- SnTe3 (space group P4/mmm), (110) surface, 18.9 Å film: WC+SOC electronic DOS in a window of about ±0.2 eV centered on the Fermi energy 0.479 states/eV per atom